## amorphous InGaZnO4, O atom (bonded to 1 Ga and 2 Zn; 2.11 Å from the defect) at interstitial H (charge +1; as a hydroxyl; nearest metals Zn at 2.5 Å, Zn at 2.5 Å, In at 2.6 Å, Zn at 2.7 Å and Ga at 3.1 Å)
r2SCAN meta-GGA results
remark: such values missed their lab check; a learned potential made the glass; includes a lasting rearrangement of the glass; the sign means little, as η is near 1
quadrupole coupling C_Q of ¹⁷O: -3.47 MHz
field-gradient asymmetry η: 0.91